Simulation summary

r2SCAN run on Ba3GeO5 in P-43m finished: cell length a = 5.570 angstrom
PET-OMat-S (machine-learned potential) run on tetragonal Nb₄Sn₃ in No. 139 finished: second-order elastic constant C44 = 59.04 GPa, Voigt-Reuss-Hill Poisson ratio ν_VRH = 0.296, isotropic aggregate VP = 4.989 km/s, shear sound speed (polycrystalline) = 2.687 km/s, Debye temperature derived from elastic moduli = 329.5 K
rMS-RPBEl run on Zn2Cr3O8 in C2/m, (100) surface, 4.7 Å film finished: total magnetic moment per atom = 0.46 μB per atom
PBEsol+DMFT run on SrPdP in I41md, (100) surface, 6.3 Å film finished: largest lasting magnetic moment of any d shell in the paramagnetic regime = 0.046 μB, maximum instantaneous local moment of a d shell = 0.787 μB, quasiparticle mass renormalisation = 1.013
PBEsol run on trigonal Li₂TeF₆ in No. 162 finished: Debye temperature derived from elastic moduli = 404.9 K
r2SCAN run on trigonal Pd₂Ni₂AgIn₅ in No. 156, (112̄0)-oriented surface, slab thickness = 6.6 Å finished: WF = 4.44 eV
r2SCAN run on tetragonal Pt₃Ga in No. 140, (101)-oriented surface, slab thickness = 6.7 Å finished: average nearest-neighbour interatomic distance = 2.569 angstrom, film thickness t from the outermost nuclear positions = 4.620 angstrom
HSE06 run on triclinic Sb₄Te₄SeS₃ in No. 1 (remark: doubtful: this method may have relaxed the cell to another structure than the given one) finished: conduction-band effective mass = 0.36 m0
HSEsol+SOC run on monoclinic Pb₂Cd₂S₃Te in No. 8, (010)-oriented surface, slab thickness = 6.1 Å (remark: doubtful: it includes the strain energy of another functional's geometry) finished: surface energy per unit area = 0.28 J m-2
TM run on orthorhombic MgZrN₂ in No. 62, (100)-oriented surface, slab thickness = 9.6 Å finished: E_vac − E_CBM = 2.37 eV
OFR2 run on rhombohedral TiCu₃Ni₂ in No. 160 finished: ΔEf = -0.09 eV/atom
r2SCAN run on triclinic V₂OF₄ in No. 2, Ti_V center, 1-in-8 replacement finished: cell spin magnetic moment = 15 μB, highest spin moment of any atom = 2.048 μB
r2SCAN run on orthorhombic TaCoP in No. 62 finished: ΔEf = -0.80 eV/atom
r²SCAN+D3(BJ) run on monoclinic Hf₂Ta₂Se₇Te in No. 6, Cl_Se center (site 5 of 7), 1-in-14 replacement finished: cell length a = 6.274 angstrom, unit-cell edge length b = 3.626 angstrom, unit cell dimension c = 12.72 angstrom, average nearest-neighbor distance at the 3-coordinate dopant site = 2.617 angstrom, ΔV/V (per-atom volumes) = -0.666 %
r2SCAN run on rhombohedral Sr₄HgPb₂ in No. 166 finished: calculated minimum direct energy gap = 0.573 eV
HSE06 run on tetragonal MgSeO₄ (magnesium selenate) in No. 82, vanadium incorporated on the selenium sublattice, 1-in-8 replacement (remark: doubtful: the cells may be in different spin or electronic states, so their differences needn't come from the stated change) finished: calculated widest band gap in the vicinity of the Fermi level = 4.308 eV, calculated E_LUMO − E_HOMO = 0.977 eV
r2SCAN run on monoclinic Sc₈C₂O in No. 12, (110)-oriented surface, slab thickness = 11.2 Å finished: average nearest-neighbour interatomic distance = 2.198 angstrom, film thickness t from the outermost nuclear positions = 10.03 angstrom, shortest interatomic contact = 2.115 angstrom
HSE06 run on Fe3H4O2F8 in C2/m, neutral O vacancy, 34-atom cell, from the pure elements (remark: not the ground state; doubtful: it includes the strain energy of another functional's geometry) finished: energy of formation = 3.39 eV
r²SCAN+SOC run on Y4Ir4Ga in C2/m, neutral Ga-on-Ir antisite (10-fold site), 27-atom cell finished: density of states within about 0.4 eV of the Fermi energy = 0.587 states/eV per atom
PBEsol run on tetragonal Ta₅Fe in No. 123, (101)-oriented surface, slab thickness = 6.0 Å finished: surface energy per unit area = 2.96 J m-2
rVV10 run on triclinic Ti₂PdS₆ in No. 2, sheet, 3-layer stack finished: E_vac − E_CBM = 5.45 eV
HSE06 run on Ta5Nb6Pd in Immm, (001) surface, 6.9 Å film finished: calculated VBM–CBM gap = 0.00 eV
PET-OMat-S (machine-learned potential) run on cubic VMnRuCo in No. 216 finished: isotropic aggregate VP = 6.186 km/s, shear sound speed (polycrystalline) = 3.135 km/s, Debye temperature derived from elastic moduli = 448.2 K
MS0 run on LaIrGe2Si in I4mm, (100) surface, 8.8 Å film finished: density of states within about 0.2 eV of the Fermi energy = 0.503 states/eV per atom
LDA run on tetragonal Fe₃PtNi₂ in No. 123, (110)-oriented surface, slab thickness = 7.3 Å (remark: doubtful: it includes the strain energy of another functional's geometry) finished: surface energy per unit area = 3.08 J m-2
rVV10 run on orthorhombic Ru₂Cl₅I in No. 38, V_Cl⁰ center (site 1 of 3), 32 atoms per supercell, pure elements as reference finished: energy of formation = 2.50 eV
LDA run on CrPt6Ga in P4/mmm finished: density of states within about 0.4 eV of the Fermi energy = 0.954 states/eV per atom, degree of spin polarisation around EF = 44.57 %, highest spin moment of any atom = 2.522 μB
PET-MAD-S 1.6 (machine-learned potential) run on CaY3 in P-6m2, Hf substituting for Y (next to 12 Y), 1 in 27 finished: ΔE_sub = 0.56 eV
SG4 run on tetragonal Sc₂Ti₂BiSb in No. 107 finished: density of states within about 0.4 eV of the Fermi energy = 1.093 states/eV per atom
MN15-L run on trigonal PdAl₆Ge₂ in No. 157, Hᵢ⁰ center, 27-atom simulation cell finished: density of states within about 0.4 eV of the Fermi energy = 0.272 states/eV per atom
vdW-DF run on orthorhombic CrSCl (chromium sulfide chloride) in No. 59, sheet, 1-layer slab finished: E_vac − E_CBM = 6.02 eV
PBEsol run on monoclinic HgAl₂Se₂Te₂ in No. 5 finished: average volume per atom = 28.6 Å^3/atom